DFT results

We ran r2SCAN on monoclinic Si₂CGe in Cm (-0.5% biaxial strain in the (001) plane) and found that its electronic density of states near the Fermi level (within about 0.2 eV) is 0.346 states/eV per atom.
We ran PBEsol on CuAu-ordered Ga2PAs in P-4m2 (+0.5% uniaxial strain along [001]) and found that its a-axis length is 3.917 Å, its unit-cell parameter c is 5.573 Å, its crystallographic density Dx is 4.765 g/cc, its average nearest-neighbor distance ⟨dNN⟩ is 2.389 Å, its smallest first-neighbour distance of gallium is 2.374 Å and its first-shell Ga bond distance (max.) is 2.433 Å.
When rhombohedral InNi₂Ti₂P in R3m is calculated with PBE, the crystallographic density Dx is 6.311 g/cc, the average nearest-neighbor distance ⟨dNN⟩ is 2.383 Å, the a-axis length is 4.028 Å, the unit-cell parameter c is 20.16 Å and the average nearest-neighbor distance at the 10-coordinate In site is 2.776 Å.
We ran MEAM (force field) on FeAl in Pm-3m (+2.4% biaxial strain in the (001) plane, other dimensions held) (remark: without LO-TO splitting) and found that its maximum zone-center phonon frequency (no LO-TO splitting) is 233 cm-1.